Crystal, Symmetry, System, Functional, Remark, Result
VGe2, #180, +2% biaxial strain in the (0001) plane, PBEsol, "doubtful: the average over energy may be far from the value at the Fermi level itself, and can even change the other way", density of states within about 0.2 eV of the Fermi level 0.608 states/eV per atom
Pd4AuAgSn4, #6, -, PBEsol, -, density of states within about 0.2 eV of the Fermi level 0.351 states/eV per atom; shear modulus (Hill average) 27.80 GPa; Young's modulus (Hill average) 77.44 GPa; Poisson's ratio (Hill average) 0.393; longitudinal speed of sound in a polycrystal 3.875 km/s; transverse speed of sound in a polycrystal 1.628 km/s
CuAu2Sn4, #12, -, BEEF-vdW, -, density of states within about 0.2 eV of the Fermi level 0.349 states/eV per atom
Fe6BGe2, #189, -, rMGGAC, -, density of states within about 0.2 eV of the Fermi level 0.434 states/eV per atom; spin polarisation near the Fermi level -70.15 %; largest spin moment on one atom 2.569 μB
WPt7, Fm-3m, -, rVV10, -, density of states within about 0.2 eV of the Fermi level 1.352 states/eV per atom
PbHgZnTe3, #107, at 1 GPa, PBEsol+D3(BJ), -, density of states within about 0.2 eV of the Fermi level 0.502 states/eV per atom
Mg5Zr4, #139, -2% biaxial strain in the (110) plane, HSE06, -, "density of states within about 0.2 eV of the Fermi level 0.479 states/eV per atom; energy relative to the unstrained cell 5.856 meV/atom; mean in-plane stress, positive in tension -2.039 GPa"
CaSb2RuO6, #146, -1.5% uniaxial strain along [0001], PBEsol, -, "density of states within about 0.2 eV of the Fermi level 0.429 states/eV per atom; spin polarisation near the Fermi level -89.92 %; largest spin moment on one atom 1.093 μB; energy relative to the unstrained cell 0.434 meV/atom; uniaxial stress, positive in tension -0.673 GPa"
Hf4MnRh3, P4/mmm, -, WC, -, density of states within about 0.2 eV of the Fermi level 0.657 states/eV per atom
LaNiGa3, #107, -, r²SCAN, -, density of states within about 0.2 eV of the Fermi level 0.464 states/eV per atom
La4Zn2Ga, #166, -, AM05, -, density of states within about 0.2 eV of the Fermi level 1.157 states/eV per atom
Zr3W, #71, -, rev-vdW-DF2, -, density of states within about 0.2 eV of the Fermi level 1.099 states/eV per atom; mean Fermi velocity 3.625 10⁵ m/s
MgZr3Ir2NiZn2, #38, -, HSE06, -, density of states within about 0.2 eV of the Fermi level 0.539 states/eV per atom
PbSiGe2, Pmm2, -, HSE06, -, density of states within about 0.2 eV of the Fermi level 0.027 states/eV per atom
Hf2Ni4ZnAl, #164, -, WC, -, density of states within about 0.2 eV of the Fermi level 0.650 states/eV per atom
TiCo7, #187, -, v2-sregTM, doubtful, density of states within about 0.2 eV of the Fermi level 1.011 states/eV per atom; spin polarisation near the Fermi level -61.81 %; largest spin moment on one atom 1.614 μB
perovskite LaNiO3, #167, "+3% biaxial strain in the (0001) plane, other dimensions held", r²SCAN+SOC, -, "density of states within about 0.2 eV of the Fermi level 0.343 states/eV per atom; energy relative to the unstrained cell 25.23 meV/atom; mean in-plane stress, positive in tension 11.38 GPa"
PdNi3GeSi3, #146, -2% uniaxial strain along [11-20], r²SCAN, -, "density of states within about 0.2 eV of the Fermi level 0.332 states/eV per atom; energy relative to the unstrained cell 1.692 meV/atom; uniaxial stress, positive in tension -2.203 GPa"
ZrHg2Sb, #119, -0.8% biaxial strain in the (001) plane, WC+SOC, -, density of states within about 0.2 eV of the Fermi level 0.525 states/eV per atom; mean Fermi velocity 4.250 10⁵ m/s
Y2CoPt, #123, -, rSCAN, -, density of states within about 0.2 eV of the Fermi level 0.430 states/eV per atom; mean Fermi velocity 6.218 10⁵ m/s; spin polarisation near the Fermi level 32.69 %; largest spin moment on one atom 1.498 μB
La2Cd2Ge, #63, +1.5% uniaxial strain along [100], vdW-DF2, -, density of states within about 0.2 eV of the Fermi level 0.940 states/eV per atom
HfSnPtTe6, #156, -, r²SCAN+D3(BJ), -, density of states within about 0.2 eV of the Fermi level 0.275 states/eV per atom
Nb3MoN4, P-6m2, +1% biaxial strain in the (0001) plane, LDA, -, density of states within about 0.2 eV of the Fermi level 0.288 states/eV per atom
Ba2CoAuN, #123, -, MS0, -, density of states within about 0.2 eV of the Fermi level 0.444 states/eV per atom